DFT results

Formula, Space group, Case, Theory, Result
AlAs5Ga7P3, "Cm, #8", uniaxial strain ∥ [001]: -1.5%, PBE, longest As–neighbour distance in the first coordination sphere 2.488 angstrom; average lateral strain 0.335 %
As3GaIn3Sb, "Pm, #6", -1.5% biaxial strain parallel to (001), PBE, longest As–neighbour distance in the first coordination sphere 2.753 angstrom; ε⊥ (normal to the (001) plane) 1.056 %